Relaxed structures from a DFT study of Na on Zn's site at the Se core of the 30° Shockley partial in ZnSe (F-43m)

They can include metastable forms and reference structures, such as a clean host or a free molecule. Learned potentials proposed many of the starting structures, and made any amorphous part.

The defect in the dipole's cell (NaSe288Zn287, charge +2, net moment 1 μB), relaxed in r2SCAN:
576
Lattice="21.4935 -19.6491 0.9503 20.2659 19.6491 -1.1305 0 0 16.0278" pbc="T T T"
Se 11.008 9.397 -0.542
Zn 27.233 10.233 -0.516
Se 27.233 12.668 -0.472
Se 15.691 6.123 -0.383
Zn 24.949 6.96 -0.41
Se 17.991 9.388 -0.378
Se 24.932 9.402 -0.425
Zn 13.332 10.191 -0.439
Zn 20.303 10.205 -0.373
Se 13.363 12.665 -0.435
Zn 15.692 13.464 -0.359
Zn 22.63 13.486 -0.375
Zn 22.714 3.679 -0.27
Se 22.656 6.124 -0.35
Zn 18.004 6.932 -0.348
Se 20.319 12.661 -0.346
Se 22.679 15.94 -0.295
Zn 18.086 16.759 -0.256
Se 25.23 -0.423 -0.08
Zn 20.571 0.402 -0.107
Zn 27.479 0.459 -0.103
Zn 25.419 -2.88 0.11
Se 30.205 -3.613 0.223
Se 13.912 -6.976 0.331
Zn 30.187 -6.116 0.315
Zn 11.545 -2.911 0.274
Zn 9.284 -6.196 0.535
Se 9.277 -3.767 0.603
Zn 32.561 -2.912 0.574
Se 37.246 -3.719 0.668
Zn 4.725 -2.878 0.771
Se 39.717 -0.429 0.825
Se 4.878 -0.432 0.938
Se 32.778 -0.417 0.865
Zn 9.442 0.411 0.922
Zn 37.431 0.412 0.866
Zn 2.58 0.435 0.999
Se 37.587 2.86 1.06
Zn 5.037 3.702 1.151
Zn 33.084 3.784 1.205
Se 9.846 2.771 1.254
Se 33.068 6.2 1.272
Zn 30.744 0.662 1.408
Zn 7.527 6.968 1.407
Se 30.755 3.028 1.454
Zn 12.138 3.57 1.528
Se 12.16 6.069 1.528
Zn 28.407 7.011 1.461
Se 28.404 9.437 1.474
Zn 26.086 13.49 1.546
Se 26.124 6.149 1.589
Zn 14.472 6.896 1.606
Se 14.499 9.371 1.57
Se 21.465 9.391 1.628
Zn 16.816 10.186 1.623
Zn 23.771 10.217 1.586
Se 16.848 12.651 1.644
Se 23.778 12.665 1.618
Se 16.944 2.85 1.716
Se 23.886 2.852 1.741
Zn 19.246 3.67 1.742
Zn 26.152 3.714 1.661
Se 19.181 6.119 1.662
Zn 21.485 6.941 1.652
Zn 19.166 13.473 1.663
Se 19.227 15.933 1.739
Zn 21.547 16.773 1.722
Se 14.82 -0.431 1.916
Se 21.753 -0.423 1.912
Se 28.7 -0.406 1.925
Zn 17.114 0.408 1.892
Zn 24.04 0.409 1.903
Se 24.194 -16.768 2.072
Zn 19.641 -15.946 2.134
Se 19.61 -3.684 2.072
Se 26.632 -3.665 2.135
Zn 14.963 -2.878 2.12
Zn 21.917 -2.874 2.067
Se 19.707 -13.497 2.205
Se 26.667 -13.487 2.21
Zn 22.032 -12.675 2.185
Se 22.045 -10.217 2.203
Zn 17.416 -9.398 2.242
Zn 24.369 -9.407 2.22
Se 17.377 -6.95 2.215
Se 24.353 -6.942 2.179
Zn 19.687 -6.137 2.165
Zn 26.672 -6.139 2.226
Zn 28.959 -2.892 2.184
Zn 15.125 -12.653 2.292
Se 15.104 -10.218 2.326
Se 29.01 -10.199 2.291
Se 31.358 -6.927 2.339
Zn 12.742 -6.163 2.336
Se 12.685 -3.728 2.288
Zn 31.338 -9.415 2.396
Zn 10.455 -9.418 2.48
Se 10.44 -6.987 2.527
Zn 33.696 -6.169 2.512
Se 33.745 -3.689 2.581
Zn 8.159 -2.892 2.619
Zn 36.1 -2.9 2.675
Se 5.847 -3.714 2.763
Se 8.327 -0.492 2.849
Zn 40.883 0.42 2.839
Se 36.254 -0.434 2.858
Zn 34.004 0.458 2.889
Se 1.418 -0.419 2.984
Zn 5.974 0.415 2.996
Se 6.021 2.797 3.146
Zn 36.481 3.711 3.077
Se 34.156 2.885 3.187
Zn 31.909 7.006 3.292
Se 8.677 6.2 3.39
Zn 29.551 3.814 3.472
Se 29.587 6.223 3.45
Zn 10.969 6.948 3.499
Se 11.028 9.43 3.459
Zn 27.23 10.226 3.49
Se 27.222 12.66 3.536
Se 13.399 2.836 3.609
Na 8.622 3.438 3.583
Se 15.681 6.106 3.618
Zn 24.949 6.959 3.597
Se 17.988 9.38 3.629
Se 24.93 9.399 3.583
Zn 13.346 10.211 3.563
Zn 20.299 10.2 3.634
Se 13.371 12.682 3.57
Zn 15.7 13.473 3.647
Zn 22.629 13.481 3.633
Se 27.327 2.885 3.668
Zn 15.717 3.646 3.688
Zn 22.716 3.679 3.736
Se 22.656 6.124 3.658
Zn 17.994 6.921 3.656
Se 20.318 12.656 3.661
Se 22.676 15.934 3.714
Zn 13.561 0.407 3.845
Se 20.426 2.848 3.756
Zn 18.091 16.763 3.752
Se 18.285 -0.422 3.905
Se 25.227 -0.424 3.925
Zn 20.581 0.403 3.903
Zn 27.476 0.46 3.903
Se 11.283 -0.554 3.981
Se 20.771 -16.779 4.13
Zn 23.103 -15.948 4.113
Se 16.137 -3.691 4.126
Se 23.106 -3.683 4.084
Zn 18.436 -2.87 4.066
Zn 25.418 -2.881 4.117
Se 23.181 -13.493 4.184
Zn 18.57 -12.67 4.217
Zn 25.517 -12.682 4.214
Se 18.568 -10.22 4.24
Se 25.534 -10.213 4.227
Zn 20.886 -9.405 4.206
Se 20.857 -6.949 4.171
Se 27.862 -6.918 4.245
Zn 16.21 -6.139 4.219
Zn 23.173 -6.143 4.174
Se 30.206 -3.611 4.232
Se 16.25 -13.496 4.284
Zn 13.941 -9.41 4.337
Zn 27.861 -9.397 4.293
Se 13.91 -6.972 4.329
Zn 30.188 -6.114 4.325
Zn 11.512 -2.93 4.318
Se 11.626 -10.216 4.465
Zn 9.266 -6.196 4.547
Se 9.236 -3.77 4.626
Zn 32.561 -2.911 4.582
Se 37.25 -3.712 4.675
Zn 4.723 -2.892 4.8
Se 39.724 -0.426 4.836
Se 32.776 -0.416 4.871
Zn 37.436 0.412 4.876
Se 4.846 -0.447 4.98
Zn 2.567 0.434 5.001
Se 37.589 2.86 5.069
Zn 5.062 3.686 5.18
Zn 33.083 3.785 5.211
Se 33.066 6.202 5.278
Zn 7.524 6.984 5.34
Zn 30.741 0.662 5.413
Se 30.753 3.028 5.459
Se 12.197 6.123 5.522
Zn 28.407 7.009 5.468
Se 28.403 9.435 5.481
Se 26.124 6.149 5.596
Zn 14.506 6.928 5.609
Se 14.512 9.395 5.575
Se 21.464 9.389 5.636
Zn 16.828 10.199 5.63
Zn 23.769 10.214 5.594
Se 23.776 12.662 5.628
Zn 26.085 13.479 5.559
Se 10.114 2.697 5.714
Se 16.935 2.851 5.716
Se 23.887 2.852 5.747
Zn 12.304 3.659 5.658
Zn 19.241 3.666 5.742
Zn 26.152 3.714 5.667
Se 19.177 6.117 5.667
Zn 21.482 6.939 5.659
Se 16.853 12.661 5.651
Zn 19.172 13.479 5.67
Se 19.231 15.937 5.747
Zn 21.551 16.776 5.733
Se 14.778 -0.428 5.879
Se 21.757 -0.423 5.92
Se 28.698 -0.406 5.931
Zn 17.086 0.408 5.873
Zn 24.044 0.409 5.911
Zn 10.406 0.329 6.018
Se 24.209 -16.771 6.136
Zn 19.645 -15.947 6.144
Se 19.61 -3.684 6.079
Se 26.631 -3.666 6.143
Zn 14.964 -2.868 6.119
Zn 21.917 -2.874 6.072
Se 19.708 -13.497 6.214
Se 26.67 -13.498 6.219
Zn 22.034 -12.677 6.192
Se 22.046 -10.218 6.209
Zn 17.415 -9.398 6.246
Zn 24.37 -9.409 6.225
Se 17.377 -6.951 6.219
Se 24.352 -6.943 6.187
Zn 19.687 -6.137 6.17
Zn 26.672 -6.14 6.237
Zn 28.957 -2.892 6.192
Zn 15.123 -12.651 6.297
Se 15.102 -10.216 6.33
Se 29.009 -10.192 6.322
Se 31.359 -6.929 6.35
Zn 12.745 -6.182 6.343
Se 12.694 -3.746 6.295
Zn 31.342 -9.419 6.396
Zn 10.456 -9.427 6.484
Se 10.441 -6.997 6.525
Zn 33.696 -6.17 6.519
Se 33.745 -3.69 6.589
Zn 8.147 -2.882 6.672
Zn 36.099 -2.901 6.682
Se 5.849 -3.728 6.781
Se 8.231 -0.458 6.877
Se 36.251 -0.434 6.863
Zn 40.889 0.417 6.854
Zn 34.001 0.458 6.895
Se 1.427 -0.417 7.004
Zn 6.003 0.485 6.961
Zn 36.479 3.711 7.083
Se 6.311 2.907 7.176
Se 34.154 2.884 7.193
Zn 31.909 7.006 7.299
Zn 8.731 3.67 7.424
Se 8.669 6.131 7.383
Zn 29.551 3.813 7.478
Se 29.588 6.222 7.457
Zn 11.005 6.91 7.507
Se 11.01 9.395 7.467
Zn 27.233 10.228 7.499
Se 27.234 12.662 7.546
Se 15.7 6.129 7.63
Zn 24.949 6.959 7.604
Se 17.995 9.393 7.638
Se 24.932 9.4 7.59
Zn 13.333 10.192 7.57
Zn 20.307 10.21 7.642
Se 13.363 12.667 7.578
Zn 22.635 13.492 7.64
Se 13.521 2.851 7.683
Se 27.327 2.884 7.675
Zn 15.809 3.681 7.734
Zn 22.714 3.679 7.741
Se 22.656 6.124 7.664
Zn 18.011 6.939 7.667
Se 20.323 12.665 7.669
Zn 15.692 13.465 7.654
Se 22.689 15.947 7.722
Se 20.423 2.849 7.76
Zn 18.085 16.758 7.758
Se 18.27 -0.419 7.896
Se 25.228 -0.423 7.932
Zn 13.736 0.431 7.922
Zn 20.571 0.403 7.902
Zn 27.478 0.46 7.91
Se 20.766 -16.78 8.148
Zn 23.088 -15.942 8.143
Se 16.134 -3.691 8.127
Se 23.106 -3.682 8.09
Zn 18.433 -2.866 8.07
Zn 25.417 -2.88 8.124
Se 11.508 -0.506 8.1
Se 23.18 -13.489 8.197
Zn 18.567 -12.669 8.222
Zn 25.519 -12.685 8.216
Se 18.566 -10.22 8.245
Se 25.53 -10.216 8.238
Zn 20.883 -9.404 8.209
Se 20.856 -6.948 8.176
Zn 16.209 -6.139 8.222
Zn 23.171 -6.142 8.179
Se 30.205 -3.615 8.24
Se 16.248 -13.496 8.289
Zn 13.941 -9.412 8.344
Zn 27.854 -9.4 8.316
Se 13.91 -6.975 8.34
Se 27.86 -6.921 8.26
Zn 30.187 -6.118 8.333
Zn 11.554 -2.927 8.316
Se 11.625 -10.216 8.474
Zn 9.286 -6.209 8.55
Se 9.284 -3.781 8.619
Zn 32.56 -2.913 8.589
Se 37.245 -3.718 8.682
Zn 4.736 -2.858 8.794
Se 39.713 -0.43 8.84
Se 32.776 -0.418 8.878
Zn 37.427 0.413 8.881
Se 4.901 -0.404 8.975
Zn 2.595 0.434 9.018
Zn 9.404 0.379 8.984
Se 37.583 2.861 9.077
Zn 5.14 3.69 9.186
Zn 33.08 3.784 9.217
Se 33.066 6.2 9.285
Zn 30.742 0.661 9.42
Se 9.826 2.782 9.447
Zn 7.524 6.92 9.395
Se 30.751 3.027 9.466
Se 12.165 6.064 9.537
Zn 28.408 7.008 9.475
Se 28.405 9.434 9.489
Zn 12.186 3.577 9.595
Se 26.125 6.149 9.603
Zn 14.484 6.897 9.618
Se 14.495 9.369 9.583
Se 21.467 9.393 9.644
Zn 16.814 10.185 9.637
Zn 23.772 10.216 9.601
Se 23.777 12.664 9.634
Zn 26.084 13.483 9.562
Zn 26.153 3.714 9.674
Se 19.186 6.122 9.677
Zn 21.489 6.943 9.667
Se 16.845 12.65 9.658
Zn 19.165 13.473 9.677
Zn 21.545 16.774 9.734
Se 16.973 2.848 9.752
Se 23.887 2.853 9.753
Zn 19.27 3.674 9.764
Se 19.226 15.932 9.753
Se 14.858 -0.441 9.94
Se 21.754 -0.422 9.921
Se 28.698 -0.407 9.939
Zn 17.145 0.405 9.91
Zn 24.041 0.41 9.915
Se 24.277 -16.767 10.121
Se 19.61 -3.684 10.081
Zn 14.979 -2.889 10.138
Zn 21.916 -2.872 10.077
Zn 19.635 -15.944 10.154
Se 19.703 -13.494 10.22
Se 26.67 -13.5 10.232
Zn 22.026 -12.668 10.197
Se 22.039 -10.212 10.216
Zn 24.362 -9.405 10.23
Se 17.376 -6.95 10.224
Se 24.349 -6.94 10.193
Zn 19.685 -6.136 10.174
Zn 26.667 -6.136 10.244
Se 26.629 -3.663 10.151
Zn 28.957 -2.893 10.199
Zn 15.123 -12.654 10.304
Se 15.102 -10.219 10.336
Se 29.018 -10.245 10.323
Zn 17.414 -9.397 10.252
Se 12.703 -3.743 10.317
Zn 31.339 -9.431 10.405
Se 31.355 -6.943 10.356
Zn 12.749 -6.176 10.355
Zn 10.458 -9.424 10.495
Se 10.445 -6.993 10.542
Zn 33.692 -6.177 10.526
Se 33.742 -3.696 10.596
Zn 8.16 -2.932 10.635
Zn 36.096 -2.904 10.689
Se 5.844 -3.721 10.779
Zn 40.877 0.421 10.85
Se 8.324 -0.537 10.895
Se 36.249 -0.437 10.871
Zn 34 0.456 10.903
Se 1.412 -0.416 10.992
Zn 6.06 0.422 11.021
Zn 36.472 3.712 11.089
Se 6.284 2.858 11.215
Se 34.15 2.883 11.2
Zn 31.909 7.003 11.306
Zn 8.668 3.563 11.427
Se 8.672 6.062 11.415
Zn 29.551 3.812 11.486
Se 29.587 6.221 11.465
Zn 10.992 6.898 11.522
Se 11.005 9.381 11.474
Zn 27.233 10.225 11.505
Se 27.228 12.659 11.549
Se 13.419 2.82 11.641
Se 15.681 6.105 11.634
Zn 24.952 6.96 11.612
Se 17.986 9.38 11.643
Se 24.932 9.4 11.597
Zn 13.329 10.185 11.577
Zn 20.299 10.202 11.648
Se 13.36 12.66 11.584
Zn 22.629 13.485 11.647
Se 27.326 2.885 11.682
Zn 15.736 3.649 11.714
Se 22.659 6.126 11.673
Zn 17.997 6.922 11.671
Se 20.318 12.658 11.675
Zn 15.689 13.462 11.661
Se 22.679 15.94 11.725
Se 20.44 2.848 11.776
Zn 22.726 3.682 11.753
Zn 18.085 16.759 11.763
Se 18.304 -0.427 11.925
Se 25.225 -0.421 11.938
Zn 13.606 0.384 11.872
Zn 20.596 0.403 11.919
Zn 27.476 0.46 11.916
Se 11.336 -0.552 11.98
Se 20.782 -16.777 12.14
Zn 23.113 -15.941 12.119
Se 16.15 -3.699 12.144
Se 23.104 -3.68 12.096
Zn 18.446 -2.875 12.082
Zn 25.415 -2.877 12.131
Se 23.175 -13.487 12.196
Zn 18.564 -12.666 12.23
Zn 25.506 -12.674 12.225
Se 25.528 -10.21 12.238
Zn 20.879 -9.399 12.218
Se 20.852 -6.944 12.184
Zn 16.216 -6.146 12.234
Zn 23.168 -6.14 12.186
Se 30.204 -3.619 12.246
Se 16.246 -13.495 12.297
Se 18.563 -10.217 12.253
Zn 27.857 -9.408 12.304
Se 13.917 -6.983 12.345
Se 27.86 -6.929 12.257
Zn 30.186 -6.122 12.338
Zn 11.528 -2.93 12.342
Zn 13.944 -9.419 12.352
Se 11.627 -10.219 12.481
Zn 9.275 -6.204 12.565
Se 9.254 -3.778 12.643
Zn 32.559 -2.916 12.596
Se 37.244 -3.72 12.689
Zn 4.725 -2.871 12.804
Se 39.718 -0.429 12.845
Se 32.775 -0.42 12.886
Zn 37.431 0.411 12.888
Se 4.845 -0.415 12.965
Zn 2.557 0.44 13.004
Se 37.582 2.859 13.077
Zn 5.105 3.702 13.205
Zn 33.081 3.784 13.227
Se 33.066 6.2 13.294
Zn 30.741 0.66 13.427
Se 9.903 2.8 13.449
Zn 7.508 6.944 13.385
Se 30.752 3.026 13.475
Zn 28.408 7.009 13.483
Se 28.404 9.435 13.496
Zn 12.211 3.646 13.609
Se 12.183 6.11 13.55
Se 26.126 6.149 13.611
Zn 14.502 6.917 13.627
Se 14.501 9.383 13.59
Se 21.463 9.39 13.649
Zn 16.821 10.192 13.643
Zn 23.769 10.215 13.607
Se 23.776 12.663 13.64
Zn 26.085 13.482 13.566
Se 16.946 2.846 13.731
Zn 26.156 3.714 13.684
Se 19.178 6.117 13.682
Zn 21.483 6.94 13.673
Se 16.848 12.655 13.664
Zn 19.167 13.476 13.683
Zn 21.546 16.775 13.74
Se 23.891 2.853 13.766
Zn 19.249 3.667 13.759
Se 19.227 15.935 13.759
Se 14.805 -0.437 13.903
Se 21.761 -0.423 13.941
Se 28.697 -0.407 13.944
Zn 10.268 0.38 13.89
Zn 17.105 0.402 13.891
Zn 24.047 0.41 13.928
Se 24.252 -16.763 14.121
Zn 19.634 -15.944 14.143
Se 19.614 -3.685 14.098
Zn 14.976 -2.877 14.136
Zn 21.92 -2.874 14.089
Se 19.703 -13.494 14.224
Se 26.658 -13.489 14.23
Zn 22.026 -12.667 14.202
Se 22.039 -10.212 14.22
Zn 24.362 -9.403 14.237
Se 17.378 -6.952 14.238
Se 24.349 -6.939 14.198
Zn 19.688 -6.137 14.188
Zn 26.668 -6.138 14.244
Se 26.629 -3.664 14.154
Zn 28.956 -2.892 14.204
Zn 15.123 -12.653 14.314
Se 15.102 -10.218 14.348
Se 29.014 -10.229 14.316
Zn 17.415 -9.399 14.264
Se 12.709 -3.76 14.306
Zn 31.34 -9.432 14.415
Se 31.356 -6.943 14.361
Zn 12.751 -6.193 14.357
Zn 10.457 -9.429 14.501
Se 10.445 -6.999 14.545
Zn 33.693 -6.178 14.534
Se 33.743 -3.697 14.602
Zn 8.147 -2.887 14.672
Zn 36.097 -2.905 14.696
Se 5.845 -3.724 14.781
Se 8.198 -0.457 14.876
Se 36.251 -0.437 14.877
Zn 40.883 0.416 14.861
Zn 34.002 0.457 14.909
Se 1.423 -0.417 15.006
Zn 5.976 0.493 14.969
Zn 36.48 3.71 15.096
Se 6.273 2.909 15.205
Se 34.155 2.883 15.207
Zn 31.91 7.006 15.315
Zn 8.682 3.685 15.38
Se 8.655 6.147 15.406
Zn 29.553 3.813 15.495
Se 29.589 6.222 15.473
Zn 10.993 6.913 15.544
Se 13.467 2.849 15.628
Se 27.329 2.884 15.691
Zn 15.766 3.672 15.717
Se 20.423 2.848 15.777
Se 18.271 -0.42 15.921
Zn 13.702 0.43 15.915
Se 11.479 -0.504 15.972
Se 20.753 -16.78 16.139
Zn 23.07 -15.936 16.108
Se 16.136 -3.691 16.149
Se 23.108 -3.683 16.107
Zn 18.435 -2.867 16.089
Se 23.175 -13.484 16.2
Zn 18.568 -12.67 16.238
Zn 25.512 -12.673 16.241
Se 25.528 -10.207 16.243
Zn 20.885 -9.404 16.228
Se 20.857 -6.949 16.194
Zn 16.211 -6.139 16.241
Zn 23.172 -6.142 16.196
Se 16.249 -13.497 16.304
Se 18.567 -10.22 16.262
Zn 27.855 -9.396 16.308
Se 27.86 -6.919 16.26
Zn 13.942 -9.413 16.362
Se 11.626 -10.216 16.491
